aqueous reaction Si(NHSiH3)2(NH2)-NH2 + F⁻ + NH4⁺ (Si–N cleavage, silicon nitride cluster model), 3 extra explicit H2O, [preassociated etchant] = 1 M, associative mechanism
functional: ωB97M-V/C-PCM//B3LYP-D4
remark: this method missed its lab check; ωB97M-V's Si-N barriers are far below those from measured etch rates
Gibbs free energy of activation ΔG‡ at 25 °C for the greatest climb from the reactants or any previously reached minimum: 53.4 kJ/mol
log10(k_Eyring/s⁻¹) per bond at 25 °C with 1 mol/L pre-associated etchant: 3.4

aqueous Ge–Ge bond scission in the Ge model cluster Ge(GeH3)(OH)2–GeH3 by HF, 1 extra explicit H2O, 1 M etchant, direct path, no adduct
functional: ωB97M-V/SMD//B3LYP-D4
remark: this method missed its lab check; ωB97M-V's barriers for Ge and SiGe are far above those from measured etch rates
Gibbs free energy of activation ΔG‡ at 25 °C for the greatest climb from the reactants or any previously reached minimum: 176.7 kJ/mol
log10(k_Eyring/s⁻¹) per bond at 25 °C with 1 mol/L etchant: -18.2
log_10 of the per-bond second-order Eyring rate constant (M⁻¹ s⁻¹) at 25 °C in the dilute limit: -18.2

the aqueous cleavage of the Si-N bond of SiF2-NH in the ring SiF2NH(SiH2NH) (a cluster model of silicon nitride) by HF2⁻, 3 further explicit waters, etchant at 1 mol/L, associative path
functional: PBE0-D3(BJ)/SMD//B3LYP-D4
remark: this method missed its lab check; rough, as its top isn't a saddle; ωB97M-V's Si-N barriers are far below those from measured etch rates
Gibbs free energy of activation ΔG‡ at 25 °C for the greatest climb from the reactants or any previously reached minimum: 31.6 kJ/mol
log10(k_Eyring/s⁻¹) per bond at 25 °C with 1 mol/L etchant: 7.3

hydrolysis of the Si–N bond in the silicon nitride cluster model Si(NH2)3-NH2 by water in aqueous solution, +4 explicit H2O, pure H2O, associative, not the lowest path found
functional: PBE0-D3(BJ)/SMD//B3LYP-D4
remark: this method missed its lab check; ωB97M-V's Si-N barriers are far below those from measured etch rates
Gibbs free energy of activation ΔG‡ at 25 °C for the greatest climb from the reactants or any previously reached minimum: 70.8 kJ/mol

the aqueous cleavage of the Si-C bond of Si(OSiH3)2(OH)-CH3 (a cluster model of a low-k organosilicate) by F⁻ with NH4⁺, 3 further explicit waters, etchant at 1 mol/L, its parts already together, direct path with no adduct
functional: PBE0-D3(BJ)/SMD//B3LYP-D4
remark: this method missed its lab check
Gibbs free energy of activation ΔG‡ at 25 °C for the greatest climb from the reactants or any previously reached minimum: 179.7 kJ/mol
log10(k_Eyring/s⁻¹) per bond at 25 °C with 1 mol/L pre-associated etchant: -18.7

aqueous-phase H2SO5 oxidation of the Si-H bond, with Si(OSiH3)3-H as a cluster model of the native oxide of silicon, 1 mol dm⁻³ preassociated etchant, 3 further water molecules treated explicitly, oxidation in more than one elementary step
functional: ωB97M-V/SMD//B3LYP-D4
remark: this method missed its lab check
Gibbs free energy of activation ΔG‡ at 25 °C for the greatest climb from the reactants or any previously reached minimum: 126.8 kJ/mol
log10(k_Eyring/s⁻¹) per bond at 25 °C with 1 mol/L pre-associated etchant: -9.4

Si-Si scission by HF2⁻(aq) (Si model cluster: SiH(SiH3)2-SiH3), no additional explicit H2O molecules, 1 mol/L etchant, direct route without an adduct
functional: LC-ωPBE-D3(BJ)/SMD//B3LYP-D4
remark: this method missed its lab check; B3LYP-D4 and ωB97M-V disagree, so the saddle may be misplaced; a lower path may exist; with so few waters the barrier may be far off
Gibbs free energy of activation ΔG‡ at 25 °C for the greatest climb from the reactants or any previously reached minimum: 105.4 kJ/mol
log10(k_Eyring/s⁻¹) per bond at 25 °C with 1 mol/L etchant: -5.7

oxidation of the Si-H bond of Si(SiH3)2F-H by H2O2 in NH3-containing aqueous solution, Si(SiH3)2F-H modelling Si, 1 mol dm⁻³ preassociated etchant, 3 further water molecules treated explicitly, oxidation in more than one elementary step
functional: PBE0-D3(BJ)/SMD//B3LYP-D4
remark: this method missed its lab check
Gibbs free energy of activation ΔG‡ at 25 °C for the greatest climb from the reactants or any previously reached minimum: 51.2 kJ/mol
log10(k_Eyring/s⁻¹) per bond at 25 °C with 1 mol/L pre-associated etchant: 3.8